HSE06 run on 4H-silicon carbide, Be substitutional on Si, on the 2b site with 4 C neighbours at a mean 1.89 Å finished: shortest Be–C bond length, q = 0 = 1.77 angstrom, beryllium displacement from the lattice site in the 0 charge state = 0.33 angstrom, shortest Be–C bond length, q = -1 = 1.81 angstrom, beryllium displacement from the lattice site in the -1 charge state = 0.23 angstrom